Task: estimate the GFN1-xTB (tight binding) result for Ga₄Al₂P₅Sb (#8) (-0.8% biaxial strain parallel to (010)).
Answer: atomic volume 22.6 Å^3/atom